1. CaIn [#139], relaxed using the r2SCAN functional: r2SCAN + spin-orbit coupling + Boltzmann transport with a constant mean free path (remark: not checked against measurements) orbital contribution to the transverse MR ratio (3-axis avg., B·λ = 100 T·nm) 1.4 %, orbital contribution to the transverse MR ratio (3-axis avg., B·λ = 1000 T·nm) 34 %, orbital Δρ/ρ (B ∥ I, three-axis average, Bℓ = 100 T nm) 0.54 %, orbital Δρ/ρ (B ∥ I, three-axis average, Bℓ = 1000 T nm) 10 %